Calculated properties

Calculations on the reaction cyclo[CH2CHCHCHCHCH]* → C6H6* + H* on Ru/Si-terminated CsCl-type RuSi(110) with harmonic transition-state theory on RPBE//rev-vdW-DF2 yield a base-10 logarithm of the forward reaction rate constant in s⁻¹ at 200 °C of 8.0, a base-10 logarithm of the forward reaction rate constant in s⁻¹ at 300 °C of 9.1, a base-10 logarithm of the forward reaction rate constant in s⁻¹ at 400 °C of 9.9 and a log10(k<sub>rev</sub>/s⁻¹) at 300 °C, per site at unit coverages of 6.3.

Calculations on the reaction (MeCp)* → cyclo[C(CH2)CHCHCHCH]* + H* on Pt(111) with harmonic transition-state theory on optB88-vdW//rev-vdW-DF2 (remark: the same calculation in rev-vdW-DF2 missed its lab check on barriers) yield a base-10 logarithm of the forward reaction rate constant in s⁻¹ at 200 °C of 5.5, a base-10 logarithm of the forward reaction rate constant in s⁻¹ at 300 °C of 6.9, a base-10 logarithm of the forward reaction rate constant in s⁻¹ at 400 °C of 7.9 and a log10(k<sub>rev</sub>/s⁻¹) at 300 °C, per site at unit coverages of 3.7.